Calculated properties

PBEsol gives PtAgCuAl [Pmmm] (+1% uniaxial strain along [010]) a N(E) within ~0.2 eV of EF of 0.366 states/eV per atom, an average Fermi velocity of 7.133 10⁵ m/s, a strain energy of 0.226 meV/atom and a uniaxial stress (tension positive) of 0.700 GPa.
LDA gives RuPdGe [P4/nmm] a N(E) within ~0.2 eV of EF of 1.275 states/eV per atom.
r²SCAN gives NiRu [R-3m] (+1.2% (0001) biaxial strain) a N(E) within ~0.2 eV of EF of 1.429 states/eV per atom, an average Fermi velocity of 3.218 10⁵ m/s, a strain energy of 6.007 meV/atom and an average of the two in-plane principal stresses (tension taken as positive) of 6.561 GPa.
PBE predicts that HfN [P6_3/mmc] has a N(E) within ~0.2 eV of EF of 0.256 states/eV per atom, a shear modulus (VRH average) of 173.6 GPa, an aggregate Young's modulus Y (VRH) of 427.0 GPa, a single-crystal elastic constant C11 of 535.4 GPa, a single-crystal elastic constant C12 of 141.3 GPa and a single-crystal elastic constant C13 of 113.1 GPa. In experiments on HfN (NaCl type, Fm-3m), the Young's modulus is 464 GPa. In experiments on HfN (cubic, Fm-3m), the shear modulus is 202 GPa.
LDA gives ZrTi3Si2Ge2 [Pm] (-1.6% (010) biaxial strain) a N(E) within ~0.2 eV of EF of 0.419 states/eV per atom.
rev-vdW-DF2 gives TiMoSe4 [P-3m1] a N(E) within ~0.2 eV of EF of 0.374 states/eV per atom, an isotropically averaged Drude plasma energy of 2.568 eV, an in-plane Drude plasma frequency of 3.134 eV, a Drude plasma frequency for light polarized along c of 0.391 eV, an orientation-averaged ρλ product of 32.44 10⁻¹⁶ Ω m² and a resistivity–mean free path product in the basal plane of 22.02 10⁻¹⁶ Ω m².
PBE predicts that Sc2RuBiO6 [R3] ((0001) in-plane biaxial strain of +1.5%, no out-of-plane cell relaxation) has a N(E) within ~0.2 eV of EF of 0.513 states/eV per atom, an electron spin polarization in an energy window around EF of -99.24 %, a maximum site-projected spin moment of 0.608 Bohr magnetons, a strain energy of 6.252 meV/atom and an average of the two in-plane principal stresses (tension taken as positive) of 5.276 GPa.
AM05 predicts that Ag2Cu2PF [P4mm] (at a pressure of 15 GPa) has a N(E) within ~0.2 eV of EF of 0.236 states/eV per atom.
PBEsol predicts that hexagonal close-packed Al (initial structure: hcp) has a N(E) within ~0.2 eV of EF of 0.425 states/eV per atom, an average Fermi velocity of 14.65 10⁵ m/s, a shear modulus (VRH average) of 22.65 GPa, an aggregate Young's modulus Y (VRH) of 62.05 GPa and a total energy with respect to the face-centered cubic phase of 32.68 meV/atom. Experimentally, Al (Fm-3m) has a shear modulus of 26 GPa (typical value). Experimentally, Al (fcc, Fm-3m) has a Young's modulus of 70.6 GPa (293 K).
WC gives NbP [Pnma] (+3.6% (100) biaxial strain) a N(E) within ~0.2 eV of EF of 0.430 states/eV per atom.
LDA+U gives Sb2TiFeO6 [Pmm2] (remark: not the ground state) a N(E) within ~0.2 eV of EF of 0.018 states/eV per atom and a maximum site-projected spin moment of 3.525 Bohr magnetons.
r²SCAN+D3(BJ) predicts that In2Sb2SeTe5 [Cm] has a N(E) within ~0.2 eV of EF of 0.225 states/eV per atom.
r²SCAN gives ZrTi3Si3Ge [Pm] (-1.2% biaxial strain in the (001) plane) a N(E) within ~0.2 eV of EF of 0.278 states/eV per atom, a strain energy of 4.176 meV/atom and an average of the two in-plane principal stresses (tension taken as positive) of -3.433 GPa.
PBE+rVV10L gives PbZnSSe [P-6m2] (remark: doubtful) a N(E) within ~0.2 eV of EF of 0.310 states/eV per atom.
PW91 gives Ru2RhNiAl4 [R-3m] (ε_[0001] = -2%, uniaxial) a N(E) within ~0.2 eV of EF of 0.192 states/eV per atom, a strain energy of 5.086 meV/atom and a uniaxial stress (tension positive) of -6.390 GPa.
PBE gives PdAg3Cu2Sn2 [Pm] ((100) in-plane biaxial strain of +1%, no out-of-plane cell relaxation) a N(E) within ~0.2 eV of EF of 0.315 states/eV per atom.
LDA predicts that rock-salt ZrS [Fm-3m] has a N(E) within ~0.2 eV of EF of 0.611 states/eV per atom, an average Fermi velocity of 8.364 10⁵ m/s, a shear modulus (VRH average) of 66.10 GPa, an aggregate Young's modulus Y (VRH) of 173.8 GPa, a single-crystal elastic constant C11 of 375.8 GPa and a single-crystal elastic constant C12 of 46.62 GPa.
PBE predicts that Ni2SeO [P4/mmm] (at 2.5 GPa) has a N(E) within ~0.2 eV of EF of 0.809 states/eV per atom, an average Fermi velocity of 4.436 10⁵ m/s, an electron spin polarization in an energy window around EF of -18.72 % and a maximum site-projected spin moment of 0.874 Bohr magnetons.
WC predicts that B2 RhAl [Pm-3m] (at 3 GPa) has a N(E) within ~0.2 eV of EF of 0.262 states/eV per atom and an average Fermi velocity of 5.791 10⁵ m/s.
r²SCAN predicts that Pd2AuAg [Fm-3m] (remark: doubtful) has a N(E) within ~0.2 eV of EF of 0.430 states/eV per atom and an average Fermi velocity of 3.389 10⁵ m/s.
PBEsol predicts that a nanosheet of Mo2Ta2Se3Te5 (using the Mo2V2Se3Te5 cell parameters) has a N(E) within ~0.2 eV of EF of 0.433 states/eV per atom.
r²SCAN predicts that TiTa2W2Cr [C2/m] has a N(E) within ~0.2 eV of EF of 0.395 states/eV per atom.
optB86b-vdW+U gives CuGaO2 [P4mm] a N(E) within ~0.2 eV of EF of 0.292 states/eV per atom and an average Fermi velocity of 5.808 10⁵ m/s.
PBEsol+D3(BJ) predicts that Ga2AlNAs2 [P3m1] (+0.75% (0001) biaxial strain) has a N(E) within ~0.2 eV of EF of 0.104 states/eV per atom.
PBE predicts that Pt3Zn3Sn2 [Pmm2] (-1% (010) biaxial strain) has a N(E) within ~0.2 eV of EF of 0.340 states/eV per atom and an average of the two in-plane principal stresses (tension taken as positive) of -1.515 GPa.
PBE gives β-MoGe2 (-0.5% (001) biaxial strain) a N(E) within ~0.2 eV of EF of 0.276 states/eV per atom, an average Fermi velocity of 4.023 10⁵ m/s, a strain energy of 0.909 meV/atom and an average of the two in-plane principal stresses (tension taken as positive) of -1.822 GPa.
PBEsol gives TlCuI3 [P6_3/mmc] a N(E) within ~0.2 eV of EF of 0.621 states/eV per atom.
PBE predicts that FePtNi6 [Pmm2] (+2% (010) biaxial strain) has a N(E) within ~0.2 eV of EF of 1.277 states/eV per atom, an electron spin polarization in an energy window around EF of -71.81 % and a maximum site-projected spin moment of 2.942 Bohr magnetons.
PBEsol predicts that HfVO4 [P4/mmm] has a N(E) within ~0.2 eV of EF of 0.364 states/eV per atom, an electron spin polarization in an energy window around EF of 100 % and a maximum site-projected spin moment of 1.078 Bohr magnetons.
LDA predicts that B2 PtAl (+0.75% (001) biaxial strain) has a N(E) within ~0.2 eV of EF of 0.333 states/eV per atom, a strain energy of 0.744 meV/atom and an average of the two in-plane principal stresses (tension taken as positive) of 0.429 GPa.
vdW-DF gives NbZrN2 [P3m1] ([0001]–[1-100] shear strain: +0.75%) a N(E) within ~0.2 eV of EF of 0.738 states/eV per atom, an average Fermi velocity of 2.770 10⁵ m/s, a strain energy of 0.095 meV/atom and a τ of 0.285 GPa.
PW91 gives TaZrTe4 [P2/m] (using the TaPtTe4 cell parameters) a N(E) within ~0.2 eV of EF of 0.631 states/eV per atom.